trigonal NaF$_{3}$ (P$\bar{3}$c1) by r²SCAN => density 2.84 g/cm³, energy above competing phases 48 meV/atom, cohesive energy 2.38 eV/atom
Ba4Bi2Te (I-42d), (100) surface by r2SCAN+rVV10 => surface energy 0.59 J/m2
Er7In9O24 (R-3) by r²SCAN => density 7.87 g/cm³, energy above competing phases 29 meV/atom
YCrGeO5 (Pbam) by Boltzmann equation in r2SCAN+U => share of the lattice thermal conductivity that is tunnelling between modes at 600 K by the Boltzmann equation in r2SCAN+U 21.00 %, mean width of the phonons, as a share of their frequency, at 600 K by the Boltzmann equation in r2SCAN+U 3.60 %
cubic Ni$_{2}$NbZr$_{3}$N (Fd$\bar{3}$m) by r²SCAN => shear modulus 82 GPa, Young's modulus 212 GPa
wolframite TaInO$_{4}$ by HSE => computed least direct gap 5.53 eV, computed band gap with spin-orbit coupling 5.33 eV, density 8.25 g/cm³, energy above competing phases -54 meV/atom
monoclinic MnLiF$_{3}$ (Pc) by r2SCAN+U => volume 11.2 Å³/atom
monoclinic Hg$_{3}$S$_{2}$O$_{7}$ (P2/c), ISPIN = 1 by rev-vdW-DF2 => energy of formation -0.96 eV/atom
tetragonal Tc$_{2}$Mo$_{3}$Si$_{3}$ (I4/m), spin-orbit: if heavy by r2SCAN with the coupling to phonons => Sommerfeld coefficient γ in r2SCAN, with any correction for spin-orbit coupling 33.79 mJ/(mol K²)
hexagonal GeSb$_{2}$Te$_{4}$ (R$\bar{3}$m) by r²SCAN => energy of formation -0.10 eV/atom; vs measured: formation enthalpy -79.14 kJ/mol (layered tetradymite-like, 298 K, silver-saturated, extrapolated from 455-505 K, EMF of galvanic cells)
MgVO3 (Cmcm) by r2SCAN+U => energy of formation -2.75 eV/atom
monoclinic MoPt$_{2}$O$_{4}$ (C2/c) by r2SCAN, harmonic => lowest optical phonon at Γ (negative if imaginary) by r2SCAN 77 cm⁻¹, highest phonon at Γ without the LO shift by r2SCAN 879 cm⁻¹, lowest phonon among the waves that double the cell (negative if imaginary) by r2SCAN 45 cm⁻¹, most imaginary phonon (negative, or 0 if there is none) by r2SCAN 0 cm⁻¹, top of the phonon spectrum by r2SCAN 899 cm⁻¹, mean phonon frequency by r2SCAN 365 cm⁻¹
tetragonal Al$_{2}$ZnSiAs$_{4}$ (I$\bar{4}$2m), temperature: 300, grain: 20 by r²SCAN => lattice thermal conductivity along c at 300 K by the Boltzmann equation in r2SCAN 30.71 W/(m K)
SrMg2N2 (P-3m1), gap: G0W0, wavelength: 193, period: 100, width: 30, height: 150 by Meep, on r2SCAN with the gap of G0W0 from r2SCAN => wire-grid extinction ratio at 193 nm 35.8 dB, wire-grid transmittance at 193 nm 28 %
trigonal Ti$_{5}$Sc$_{2}$Ge$_{2}$N$_{10}$ (P$\bar{3}$m1) by r2SCAN+rVV10 => contrast of the reflectance between polarisations at 633 nm 5 points, mean ε2 of the transitions between bands from 800 to 2500 nm 15.8, mean absorption of a small sphere in water from 700 to 1350 nm 27.1 μm² per μm³, mean absorption of a small sphere in water from 400 to 700 nm 12.3 μm² per μm³
orthorhombic TiHfO$_{4}$ (Cmmm) by HSE => volume 11.4 Å³/atom
Mg6B2N (P-3m1), spin-orbit: if heavy by linear response in r2SCAN => electron-phonon coupling λ 0.25
orthorhombic SnTi$_{2}$O$_{6}$(311) surface (Pbcn) by r²SCAN => ionization energy 7.08 eV
Li3MgHf8Zr4N16 (Fmm2) by r²SCAN => net moment 0.00 μB/atom
hexagonal Co$_{3}$Ge$_{2}$Si (P$\bar{6}$) by r²SCAN => bulk modulus 186 GPa
cubic W$_{2}$GdO$_{6}$N (Pa$\bar{3}$) by HSE => computed band gap 4.69 eV
rhombohedral Mo$_{2}$BaK$_{2}$O$_{8}$ (R$\bar{3}$m), start: HSE06 by G0W0 from HSE06 => least direct gap by G0W0 from HSE06 7.78 eV, excess of the least direct gap over the band gap by G0W0 from HSE06 0.17 eV
NaMgN (Pnma) by r²SCAN => net moment 0.00 μB/atom
ZnSi2B12 (Pnma) by r²SCAN => volume 9.3 Å³/atom
trigonal Zr$_{3}$Li$_{2}$N$_{4}$ (P$\bar{3}$m1) by r²SCAN => net moment 0.00 μB/atom
roquesite (InCuS$_{2}$) by r²SCAN => bulk modulus 74 GPa; vs measured: bulk modulus 71.1 GPa (chalcopyrite)
orthorhombic YSbTe$_{4}$ (Pccm) by optB86b-vdW => net moment 0.00 μB/atom
cubic Hf$_{12}$CaLi$_{3}$N$_{16}$ (Im$\bar{3}$m) by r²SCAN => shear modulus 187 GPa, Young's modulus 449 GPa
cubic TaAg$_{3}$Te$_{4}$ (P$\bar{4}$3m) by r²SCAN => bulk modulus 20 GPa
monoclinic Mo$_{3}$C$_{2}$ (C2/m) by r2SCAN with the coupling to phonons => Sommerfeld coefficient γ in r2SCAN 15.92 mJ/(mol K²)
rhombohedral Zr$_{6}$Hf$_{2}$C$_{3}$ (R$\bar{3}$m) by r²SCAN => root-mean-square Fermi velocity 3.47 10⁵ m/s, plasma frequency along a 3.42 eV, plasma frequency along b 3.42 eV, plasma frequency along c 1.87 eV, ratio of the middle to the lowest plasma frequency 1.8
Mg4HgS5 (R3m), (11-20) surface by r²SCAN => ionization energy 6.02 eV